[HSE06 ΔSCF on r²SCAN+rVV10 geometries] hydroxylated (0001) surface of α-Al2O3 with a bridging OH density of 15.3 nm⁻², surface O atom (bonded to H and 2 Al, and to Al of the adsorbate; donating 2 H bonds to O; 0.1 Å below the adsorbate-free surface's top heavy atom) beside the adsorbed product of the step O-AlMe(OiPr)* + O3 → O-AlMe(OCMe2-OOOH)* (earlier: AlMe2(OiPr) monomer binds at O-H and loses Me as CH4), adsorbed at a surface density of 0.73 × 10¹⁴ per cm² (remark: its lab check passed, but had no case like this; the product may have lower forms): binding energy Eb of the oxygen 1s level with respect to the vacuum level of the surface without adsorbates (calibrated to one measured line) = 535.82 eV, O 1s CLS relative to the substrate component = 1.66 eV
[rev-vdW-DF2] one Sc atom filling a single Ta vacancy 1.3 Å beneath the Al-terminated (110) facet of Al3Ta: height of Sc relative to the top atomic plane of the clean surface = -1.08 Å, Sc displacement from the ideal lattice site = 0.18 Å, minimum Sc–Al interatomic distance = 2.73 Å, Bader net atomic charge Q(Sc) = 1.11 e, maximum displacement of the host atoms = 0.11 Å